{"compound": "SnIrTe", "space_group": "No. 4", "method": "r2SCAN shifted to the HSE06 gap", "calculated energy difference ΔE (absorption onset minus band gap) [eV]": 0.30, "photon energy hν at the 10 per micron onset of direct absorption [eV]": 1.39, "direct-transition absorption coefficient α(589 nm) [per μm]": 33, "ideal solar conversion efficiency of a 0.5 micron thick PV cell without phonon-assisted absorption [%]": 22.5}
{"compound": "Ti2TaAl", "space_group": "No. 123", "method": "r2SCAN", "d ln μ/d ln V of the magnetic moment μ": 7.24, "bulk modulus (K) [GPa]": 122}
{"compound": "Cu2(AsO4)Cl", "space_group": "No. 11", "method": "r2SCAN", "net spin moment [Bohr magnetons per atom]": 0.00}
{"compound": "Sr3Mg2As4", "space_group": "C2/m", "method": "r2SCAN+rVV10", "elastic stiffness constant C46 [GPa]": 4.5}
{"compound": "Hg2BeTe3", "space_group": "No. 36", "method": "r2SCAN+rVV10", "incompressibility [GPa]": 48}
{"compound": "C7H8N2O4S", "space_group": "No. 2", "method": "r2SCAN+rVV10 shifted to the HSE06 gap", "photon energy hν at the 1 per micron onset of direct absorption [eV]": 3.19, "calculated energy difference ΔE (absorption onset minus band gap) [eV]": 0.06, "photon energy hν at the 10 per micron onset of direct absorption [eV]": 3.19, "direct-transition absorption coefficient α(589 nm) [per μm]": 0.00, "ideal solar conversion efficiency of a 0.5 micron thick PV cell without phonon-assisted absorption [%]": 2.5}
{"compound": "Li2NpPuS4", "space_group": "No. 10", "method": "r2SCAN", "saturation magnetic polarisation Js [T]": 0.61}
{"compound": "HfV2Se6", "space_group": "No. 12", "method": "HSE06", "calculated bandgap energy [eV]": 0.00}